DFT results

* amorphous SiO2 with 4.1 OH per nm², reaction [C2F3O2]* + Ru(EtCp)2 → EtCp* + [C2F3O2]Ru(EtCp) (Ru(EtCp)2 = bis(ethylcyclopentadienyl)ruthenium) at a full inhibitor layer of CF3COOH (bound by CF3COOH + OH* → C2O2F3* + H2O; 3.4 per nm²), 1.45 nm² cell: rev-vdW-DF2//r²SCAN+rVV10 (remark: not checked against measurements; crowded by its periodic images; from a constrained structure, not a true saddle; one patch of a glass that a learned potential made; the slab has a lower form) activation barrier relative to the adsorbed state 3.29 eV
* H-saturated Si(100)-2×1 (two H per dimer, one on each Si), reaction Si-H* + SiH3(NSi2H6) → Si-NSi2H6* + SiH4 (ligand's swap with surface hydrogen), A_cell = 1.18 nm²: RPBE//r²SCAN+rVV10 (remark: not checked against measurements; the saddle covers only part of the step) activation energy Ea measured from the adsorbed state 2.15 eV, transition-state energy relative to the separated reactants 2.50 eV, reverse barrier from the adsorbed products 1.81 eV, overall activation energy (maximum energy increase from any state to any later state, including desorption) 2.50 eV